Computed values

detailed balance with unit sticking on RPBE//rev-vdW-DF2 predicts that Al(N(CH3)2)Cl2 adsorbed on Al/Ru-terminated RuAl(110) (remark: the same calculation in rev-vdW-DF2 missed its lab check on binding energies) has a lg(k_des/s⁻¹) at T = 200 °C of 6.6, a lg(k_des/s⁻¹) at T = 300 °C of 8.6 and a lg(k_des/s⁻¹) at T = 400 °C of 10.0.
detailed balance with unit sticking on RPBE//rev-vdW-DF2 gives cyclic surface species [C(CHCH3)CHCHCHCH] on the Al termination of NiAl(100) (remark: the same calculation in rev-vdW-DF2 missed its lab check on binding energies) a lg(k_des/s⁻¹) at T = 200 °C of -1.7, a lg(k_des/s⁻¹) at T = 300 °C of 1.9 and a lg(k_des/s⁻¹) at T = 400 °C of 4.3.
detailed balance with unit sticking on r2SCAN+rVV10//rev-vdW-DF2 predicts that HCl adsorbed on Al-terminated Ni2Al3(10-11) (remark: the same calculation in rev-vdW-DF2 missed its lab check on binding energies; some starts fell apart, so it may be short-lived) has a lg(k_des/s⁻¹) at T = 200 °C of 11.0, a lg(k_des/s⁻¹) at T = 300 °C of 11.5 and a lg(k_des/s⁻¹) at T = 400 °C of 11.7.
detailed balance with unit sticking on r2SCAN+rVV10//rev-vdW-DF2 gives AlHCl2 on η2-CuAl(001) with mixed Al/Cu termination (cell axes ordered b < c < a) (remark: the same calculation in rev-vdW-DF2 missed its lab check on binding energies) a lg(k_des/s⁻¹) at T = 200 °C of -6.0, a lg(k_des/s⁻¹) at T = 300 °C of -2.1 and a lg(k_des/s⁻¹) at T = 400 °C of 0.7.
detailed balance with unit sticking on rev-vdW-DF2 predicts that C2H4 adsorbate on D0₂₃-type ZrAl3(110), Al termination (remark: this method missed its lab check on binding energies) has a lg(k_des/s⁻¹) at T = 200 °C of 6.1, a lg(k_des/s⁻¹) at T = 300 °C of 7.9 and a lg(k_des/s⁻¹) at T = 400 °C of 9.1.
detailed balance with unit sticking on RPBE//rev-vdW-DF2 gives CH2NH adsorbed on θ-CuAl2(101) (Al/Cu-terminated) (remark: the same calculation in rev-vdW-DF2 missed its lab check on binding energies) a lg(k_des/s⁻¹) at T = 200 °C of 8.4, a lg(k_des/s⁻¹) at T = 300 °C of 10.0 and a lg(k_des/s⁻¹) at T = 400 °C of 11.1.
detailed balance with unit sticking on r2SCAN+rVV10//rev-vdW-DF2 gives CH3CH2CHCH2* on Rh(100) (remark: the same calculation in rev-vdW-DF2 missed its lab check on binding energies) a lg(k_des/s⁻¹) at T = 200 °C of -2.1, a lg(k_des/s⁻¹) at T = 300 °C of 1.2 and a lg(k_des/s⁻¹) at T = 400 °C of 3.6.
detailed balance with unit sticking on optB88-vdW//rev-vdW-DF2 predicts that SiCl2I2/NiSi(010) (Ni/Si-terminated, axis convention b < a < c) (remark: the same calculation in rev-vdW-DF2 missed its lab check on binding energies) has a lg(k_des/s⁻¹) at T = 200 °C of 7.9, a lg(k_des/s⁻¹) at T = 300 °C of 9.3 and a lg(k_des/s⁻¹) at T = 400 °C of 10.3.